First-principles data

At the r2SCAN level, BiInO3 (No. 15) shows a bulk modulus B_0 of 86 GPa.